Calculated properties

trigonal beryllium cadmium telluride BeCd2Te3 (space group P3m1, #156)
functional: DFT (PBEsol)
remark: doubtful
mean electronic dielectric constant ε∞: 8.482
n_avg (long-wavelength limit, mean over directions): 2.912

triclinic CdAl2SeTe3 (space group P1, #1)
functional: r2SCAN meta-GGA
lattice parameter along the a axis: 6.129 Å
cell length b: 6.178 Å
cell parameter along the c axis: 7.187 Å
theoretical density: 4.757 g/cm³
average distance from each atom to its closest neighbor: 2.549 Å
shortest center-to-vertex distance in the Te coordination polyhedron: 2.629 Å

monoclinic Si3Ge (space group C2/m, #12)
functional: SOGGA11
atomic volume: 20.5 Å³/atom

rhombohedral Sr3Bi2O4Te2 (space group R-3m, #166)
functional: rVV10
single-crystal elastic constant C13: 26.44 GPa
single-crystal elastic constant C33: 63.47 GPa
single-crystal elastic constant C44: 13.68 GPa
ν (Hill average): 0.316
vL (polycrystal): 3.412 km s⁻¹
aggregate shear-wave velocity VS: 1.771 km s⁻¹

monoclinic lutetium dititanate (space group C2/m, #12), uniaxial [001] strain of +1.5%
functional: HSE06 hybrid DFT
frequency of the lowest Γ-point optical mode (negative values denote imaginary frequencies): 103.2 cm-1

monoclinic Ti3WAl4 intermetallic (space group C2, #5)
functional: BEEF-vdW
DOS near EF (about ±0.2 eV): 0.845 states/eV per atom

cubic barium zirconium niobium oxide Ba2ZrNbO6 (space group Fm-3m, #225), pressure: 4 GPa
functional: LDA (VWN)
calculated band-gap energy: 0.00 eV

tetragonal Ta2W2Ru intermetallic (space group I4/mmm, #139)
functional: DFT (PBEsol)
resistivity–mean free path product in the basal plane: 9.661 10⁻¹⁶ Ω m²
product of resistivity and electron mean free path along the c direction: 13.64 10⁻¹⁶ Ω m²
ν (Hill average): 0.336
vL (polycrystal): 4.932 km s⁻¹
aggregate shear-wave velocity VS: 2.450 km s⁻¹
Debye temperature derived from elastic moduli: 325.1 K

Cu2In2Sb (space group P-3m1)
functional: DFT (PBEsol)
DOS near EF (about ±0.2 eV): 0.413 states/eV per atom

monoclinic barium calcium tantalum selenide Ba2CaTaSe6 (space group C2/m, #12)
functional: MACE-MPA-0 (machine-learned potential)
remark: doubtful: it relaxed to a cell whose proportions differ from the given one's by over 8%
E_form: -1.40 eV/atom

Ni5Au (space group P4/mmm)
functional: r2SCAN meta-GGA
DOS near EF (about ±0.2 eV): 1.210 states/eV per atom
spin polarisation near the Fermi level: -73.78 %
largest local spin magnetic moment μ_spin: 0.800 μ_B

In4PBiSb2 (space group R3m)
functional: r2SCAN meta-GGA
DOS near EF (about ±0.2 eV): 0.056 states/eV per atom